Within r²SCAN on r²SCAN+rVV10 geometries, a Xe atom (bonded to 2 F) of intact adsorbed XeF2 on hydroxylated (001) surface of anatase TiO₂ with 4.7 terminal OH groups per nm² (surface coverage 0.78 nm⁻²) (remark: the real surface's full reconstruction is left out; at best metastable, as a reacted form is lower) is found to have an atoms-in-molecules (AIM) charge on Xe in the ground state of 1.22 e.

One Xe atom in a-GeS₂ (at the top of the barrier in one periodic cell's bottleneck, closest contact 3.29 Å between Xe of the gas and S of the glass, opening centred 1.48 Å from the nearest atom of the undisturbed structure) was studied in r²SCAN+rVV10 (remark: a learned potential made the glass; the barrier is only a lower bound for its path; the top is approximate, as no saddle converged), where its Xe Bader charge equals 0.03 e, its largest shift in position of a host atom equals 2.19 Å and its strain energy E_strain of the host glass equals 1.13 eV.